When the reaction HfCp2* → Hf(Cp)* + (Cp)* on Si-terminated HfSi(210) (axes b < c < a) is calculated with r²SCAN+rVV10//rev-vdW-DF2 (remark: the same calculation in rev-vdW-DF2 missed its lab check; DFT didn't follow the whole path), the activation barrier from the adsorbed reactant is 0.72 eV. When the O-P pair (interstitial O and P on Ru's site) in Ru (space group P63/mmc) (96-site supercell) is calculated with DFT-r2SCAN, the O-P distance (in the most stable configuration found) is 1.67 Å. We ran HSE06 on r²SCAN geometries on an O atom (bonded to 4 In; 3.19 Å from the defect) at an O vacancy holding one H (charge +1; as H on metal; the missing O was bonded to 3 In; nearest metals In at 2.2 Å, In at 2.5 Å, In at 2.6 Å, In at 2.8 Å and Ga at 3.0 Å) in indium gallium oxide (amorphous, 3 In per 1 Ga) (remark: such values missed their lab check; a learned potential made the glass) and found that its quadrupole coupling C_Q of ¹⁷O is 3.07 MHz. When the elementary step Ir(CH2CHCH2)3* → Ir(CH2CHCH2)2* + CH2CHCH2* on Ir(111) in the presence of 3.1 preadsorbed CH2CHCH2 per nm² (1.61 nm² of surface per periodic cell) is calculated with harmonic transition-state theory on r²SCAN+rVV10//rev-vdW-DF2 (remark: the same calculation in rev-vdW-DF2 missed its lab check on clean surfaces' barriers; any barrier to entering the layer is left out; may be too fast, as any rise to the separated fragments isn't counted), the log10 of the reaction probability per collision from the gas (300 °C, if the layer doesn't block it) is -0.1. We ran r²SCAN+rVV10 on polar orthorhombic (Pca21) ZrO2 with La on 6.25% of the cation sites, Sc on 6.25% of the cation sites and compensating vacancies on 3.12% of the O sites (stress-free, one quasi-random Zr28La2Sc2O62 cell, single domain, axis 1 the long one and 3 along the polarization as counted from fluorite) (remark: not checked against measurements; a more distorted form of the stress-free polar phase is lower) and found that its elastic constant C44 is 75 GPa, its elastic constant C55 is 66 GPa and its elastic constant C66 is 96 GPa. We ran r²SCAN+rVV10//rev-vdW-DF2 on the reaction Al(N(CH3)2)2(Cp)* → Al(N(CH3)2)(Cp)* + N(CH3)2* on Al-terminated NiAl(100) (remark: the same calculation in rev-vdW-DF2 missed its lab check; an adsorbate's ring lies on the surface, and has nearly left its metal) and found that its activation barrier from the adsorbed reactant is 0.87 eV. When V_O near the interface of m-HfO2 (001) over amorphous SiO2 (at a depth of 2.0 Å in amorphous SiO2 from interface 1) is calculated with DFT-HSE06 (remark: one site in one model; a nearby site is lower; a lower state of another sort isn't counted; this method missed its lab check), the transition level above valence band of monoclinic HfO2 (+2/0) is 4.15 eV. We ran DFT-r2SCAN on a pair made of a P atom occupying a Si lattice site and a C-on-Si antisite in 4H-SiC (kk configuration on Si sites, total magnetic moment 1 μ_B for q = 0 and 0 μ_B for q = -1) (remark: one charge is never the lowest (negative U); from an extrapolated curve; such barriers missed their lab check, and real ones can be far lower) and found that its classical capture barrier from the configuration-coordinate curves (hole capture at charge -1) is 0.87 eV. We ran harmonic transition-state theory on RPBE//rev-vdW-DF2 on the dissociation of adsorbed Ni(CH2CHCH2)(CH2CHCH) into adsorbed Ni(CH2CHCH2) and CH2CHCH on Ni/Si-terminated NiSi(010) (lattice parameters b < a < c) and found that its log10 of the forward rate constant in s⁻¹ (200 °C) is 6.9, its log10 of the forward rate constant in s⁻¹ (300 °C) is 8.0, its log10 of the forward rate constant in s⁻¹ (400 °C) is 8.7 and its log10 of the backward rate constant in s⁻¹ (300 °C, per site at unit coverages) is 0.6. We ran HSE06 ΔSCF on a Si atom (bonded to 4 Si at 2.34 to 2.37 Å; 2.6 Å from the defect's centre; 7.5 Å into the Si from the other interface) at interstitial H (charge -1; 7.9 Å into the Si from the interface) in a stack of Si4O5N2 on Si(001) (remark: atoms' shifts narrowly missed their lab check; one small model of the interface; the frozen core made Si's shifts 12% too large in test molecules) and found that its core-level Si 2p binding-energy shift (relative to the mean line inside the Si without the defect) is -0.57 eV. We ran DFT-HSE06 on interstitial-type H defect near the interface of an orthorhombic Hf0.5Zr0.5O2(100) layer on non-crystalline Al2O3 (z = 2.1 Å into a-Al2O3 (z = 0 at interface 2), nearest bonded atoms 1 O at q = +1 and 1 Al at q = -1) (remark: one site in one model; one charge is only metastable; this method missed its lab check; includes rebonding) and found that its mass-weighted displacement ΔQ between the charge states (+1/0) is 8.2 amu^½ Å. We ran r²SCAN ΔSCF on a Ga atom (neighbours O at 1.78, 1.85 and 1.86 Å; H at 1.57 Å; nearest metal Zn at 2.83 Å; 1.57 Å from the defect) at an O vacancy holding two H (charge 0; as two H on metals; the missing O was bonded to 2 Ga and 1 Zn; nearest metals Ga at 1.7 Å, Zn at 1.8 Å, Ga at 2.1 Å, Ga at 3.0 Å and Ga at 3.3 Å) in gallium zinc oxide (amorphous, 2 Ga per 1 Zn) (remark: not checked against measurements; a learned potential made the glass) and found that its core-level Ga 2p binding-energy shift (relative to its element's mean in the defect-free film) is -0.71 eV. When an O atom (bonded to 5 Zn at 2.05 to 2.36 Å) in indium zinc oxide (amorphous, 1 In per 2 Zn) (sample 3, generated by quenching, no defect introduced) is calculated with r²SCAN with semicore states (remark: such values missed their lab check; a learned potential made the glass), the quadrupole coupling C_Q of ¹⁷O is -2.73 MHz. We ran optB88-vdW//rev-vdW-DF2 on the reaction NiCp(NO)(g) + HCHO(g) → Ni(s) + 5/2 C2H2(g) + CO(g) + H2(g) + NO(g) (remark: this method missed its lab check, putting depositions too far uphill) and found that its electronic reaction energy is 6.41 eV, its reaction free energy with each gas at 1 bar (200 °C) is 3.38 eV, its reaction free energy with each gas at 1 bar (300 °C) is 2.84 eV and its reaction free energy with each gas at 1 bar (400 °C) is 2.29 eV. We ran DFT-HSE06 on a pair made of interstitial H and a Ti atom occupying a Si lattice site in β-Si3N4 (net spin moment: 1 μB for charge 0, 0 μB for charge -1, metastable defect configuration for charge -1) (remark: a lower electronic state was found) and found that its transition level above valence band (0/-1) is 4.94 eV and its transition level below conduction band (0/-1) is 0.82 eV. We ran PBEsol on r²SCAN geometries on Sb_Ta in a-Ta50N32O18 (site-averaged) (remark: not checked against measurements; a learned potential made the glass; other atoms move most in some hops; some hops differ from the host atom's; only 2 sites gave a value; sites were chosen for an easy hop of the host's atom) and found that its activation energy of the vacancy hop relative to Ta's own (barrier difference less binding) is -0.58 eV.